Relaxed structures from a DFT study of RuCp2 adsorbed on bare Si(111), with adatoms and rest atoms (2×2)

They can include metastable forms and reference structures, such as a clean host or a free molecule. Learned potentials proposed many of the starting structures, and made any amorphous part.

A slab (C10H22RuSi75), relaxed in r2SCAN+rVV10 with the first 36 atoms held:
108
Lattice="13.3149 0 0 -6.6574 11.531 0 0 0 31" pbc="T T F"
H 2.221 0.004 5
H 8.894 0.004 5.002
H 5.543 1.939 5.002
H 12.199 1.91 5.002
H 2.236 3.848 5.002
H 8.879 3.847 5
H -1.115 5.782 5.002
H 5.541 5.754 5.002
H -4.421 7.691 5.002
H 2.221 7.691 5
H -1.116 9.598 5.002
H 5.543 9.626 5.002
Si 2.219 0 6.497
Si 8.877 0 6.497
Si -1.11 1.922 6.497
Si 5.548 1.922 6.497
Si 2.219 3.844 6.497
Si 8.877 3.844 6.497
Si -1.11 5.766 6.497
Si 5.548 5.766 6.497
Si -4.438 7.687 6.497
Si 2.219 7.687 6.497
Si -1.11 9.609 6.497
Si 5.548 9.609 6.497
Si 0 0 7.282
Si 6.657 0 7.282
Si 3.329 1.922 7.282
Si 9.986 1.922 7.282
Si 0 3.844 7.282
Si 6.657 3.844 7.282
Si -3.329 5.766 7.282
Si 3.329 5.766 7.282
Si 0 7.687 7.282
Si 6.657 7.687 7.282
Si -3.329 9.609 7.282
Si 3.329 9.609 7.282
Si 3.3 1.85 9.628
Si 9.95 1.984 9.621
Si 6.737 3.85 9.624
Si 9.968 5.742 9.642
Si 3.287 5.817 9.624
Si 0.031 7.692 9.621
Si -3.355 9.646 9.632
Si 3.296 9.553 9.62
Si -6.581 11.512 9.633
Si 6.649 0.01 9.651
Si -0.017 3.84 9.652
Si 6.662 7.681 9.67
Si 4.444 3.836 10.05
Si 11.097 0.002 10.062
Si -2.216 7.705 10.239
Si 1.098 1.938 10.486
Si 7.76 1.907 10.508
Si -2.218 3.848 10.506
Si 1.082 5.755 10.474
Si 7.768 5.777 10.525
Si 4.447 7.683 10.501
Si 1.098 9.628 10.459
Si 7.767 9.576 10.541
Si -2.203 11.516 10.516
Si 11.141 0.013 12.335
Si 4.477 3.863 12.318
Si -2.146 7.78 12.518
Si 1.1 9.653 12.83
Si 1.179 1.81 12.876
Si 7.845 2.058 12.913
Si 10.942 3.845 12.896
Si 7.87 5.667 12.925
Si 1.071 5.781 12.859
Si 4.366 7.689 12.91
Si -2.302 11.489 12.907
Si -5.447 9.662 12.954
Si 9.024 0.038 13.445
Si 12.165 1.855 13.427
Si 5.501 2.001 13.408
Si 2.357 3.826 13.396
Si 5.524 5.66 13.468
Si -1.225 5.826 13.546
Si 5.519 9.721 13.47
Si -4.266 7.643 13.606
Si 2.123 7.729 13.644
Si -1.078 9.58 13.782
Si 2.22 0.007 13.911
Si 8.877 3.846 14.019
Si 11.113 0.031 14.734
Si 4.45 3.808 14.716
Si -2.251 7.439 15.061
H 4.361 0.366 15.612
H 2.015 5.412 15.643
C 1.951 7.691 15.574
H 2.967 7.926 15.926
C 1.541 6.315 16.003
Ru -1.212 9.126 16.167
C 0.987 8.598 16.345
H -4.029 10.041 16.422
C -2.124 11.198 16.414
H 1.401 9.536 16.695
C -3.052 10.208 16.85
C 0.505 6.364 16.854
H 6.544 0.264 17.171
C 0.195 7.751 17.18
H 0.005 5.508 17.289
C -0.984 11.162 17.252
C -2.479 9.547 17.974
H -0.049 7.963 18.212
C -1.2 10.135 18.206
H -2.936 8.764 18.557
H -0.508 9.854 18.985

A slab (C10H22RuSi75), relaxed in r2SCAN+rVV10 with the first 36 atoms held:
108
Lattice="13.3149 0 0 -6.6574 11.531 0 0 0 31" pbc="T T F"
H 2.221 0.004 5
H 8.894 0.004 5.002
H 5.543 1.939 5.002
H 12.199 1.91 5.002
H 2.236 3.848 5.002
H 8.879 3.847 5
H -1.115 5.782 5.002
H 5.541 5.754 5.002
H -4.421 7.691 5.002
H 2.221 7.691 5
H -1.116 9.598 5.002
H 5.543 9.626 5.002
Si 2.219 0 6.497
Si 8.877 0 6.497
Si -1.11 1.922 6.497
Si 5.548 1.922 6.497
Si 2.219 3.844 6.497
Si 8.877 3.844 6.497
Si -1.11 5.766 6.497
Si 5.548 5.766 6.497
Si -4.438 7.687 6.497
Si 2.219 7.687 6.497
Si -1.11 9.609 6.497
Si 5.548 9.609 6.497
Si 0 0 7.282
Si 6.657 0 7.282
Si 3.329 1.922 7.282
Si 9.986 1.922 7.282
Si 0 3.844 7.282
Si 6.657 3.844 7.282
Si -3.329 5.766 7.282
Si 3.329 5.766 7.282
Si 0 7.687 7.282
Si 6.657 7.687 7.282
Si -3.329 9.609 7.282
Si 3.329 9.609 7.282
Si 0.044 0.002 9.636
Si 6.654 0.034 9.636
Si 3.268 1.867 9.635
Si 9.982 1.944 9.646
Si 6.728 3.848 9.619
Si 9.952 5.693 9.627
Si 3.3 5.826 9.627
Si 0.061 7.687 9.621
Si 6.681 7.693 9.645
Si 3.318 9.582 9.62
Si -3.374 9.669 9.628
Si -0.005 3.847 9.677
Si 4.439 3.84 10.063
Si -2.228 7.685 10.059
Si 4.455 11.512 10.261
Si 1.094 9.648 10.42
Si 4.458 0.004 10.482
Si 7.772 1.925 10.495
Si -2.209 3.836 10.531
Si 1.108 5.762 10.523
Si 7.758 5.78 10.51
Si 4.477 7.696 10.452
Si 7.751 9.601 10.52
Si 1.074 1.936 10.551
Si 4.408 3.787 12.333
Si -2.241 7.632 12.33
Si 4.486 11.41 12.548
Si 4.481 7.703 12.82
Si 1.091 9.628 12.777
Si 7.837 2.052 12.88
Si 10.946 3.799 12.932
Si 7.832 5.624 12.915
Si 1.131 5.793 12.95
Si -5.523 9.69 12.916
Si -2.343 11.528 12.87
Si 1.092 1.793 12.968
Si 5.51 1.99 13.426
Si 5.487 5.621 13.421
Si -4.35 7.673 13.428
Si -1.205 9.492 13.406
Si 8.963 0.055 13.517
Si 2.326 3.787 13.489
Si -1.204 5.828 13.481
Si 12.057 1.787 13.624
Si 2.264 7.761 13.576
Si 5.561 9.611 13.843
Si -4.417 11.512 13.895
Si 8.862 3.832 14.019
Si 4.463 3.812 14.734
Si -2.242 7.69 14.729
H 2.831 9.499 14.766
Si 10.857 0.142 15.105
C 2.636 8.53 15.274
H 4.523 7.379 15.816
C 3.922 8.255 16.029
H -5.109 9.487 15.957
H 0.778 0.521 16.086
H 0.65 9.292 16.087
C 1.663 8.98 16.311
Ru 5.279 10.033 16.258
C 7.489 9.889 16.657
C -6.247 11.258 16.715
C 3.701 8.731 17.341
C 2.314 9.164 17.475
C 6.847 9.182 17.698
C 6.174 11.393 17.817
H 6.958 8.131 17.918
H 12.362 0.775 18.148
H 4.253 8.363 18.193
H 1.891 9.582 18.379
C 6.024 10.116 18.408
H 5.412 9.898 19.269
